First-principles data

We ran PBEsol on MnCuGa (space group P63/mmc) and found that its elastic stiffness coefficient c13 is 58.31 GPa, its elastic stiffness coefficient c33 is 273.7 GPa, its elastic stiffness coefficient c44 is 55.68 GPa, its highest spin moment of any atom is 2.916 Bohr magnetons, its Poisson's ratio (Hill) is 0.273 and its longitudinal acoustic velocity (polycrystalline average) is 5.264 km s⁻¹.